Calculated properties

Calculations on silica (P4₁2₁2) (α-cristobalite structure, in shear on (010) along [100], other stresses relaxed) with DFT (r2SCAN) yield a length of the most stretched Si–O bond at 38.5% shear strain of 1.632 angstrom, a length of the most stretched Si–O bond at 42% shear strain of 1.637 angstrom, a length of the most stretched Si–O bond at 45.5% shear strain of 1.640 angstrom, a length of the most stretched Si–O bond at 49% shear strain of 1.644 angstrom and a length of the most stretched Si–O bond at 52.5% shear strain of 1.650 angstrom.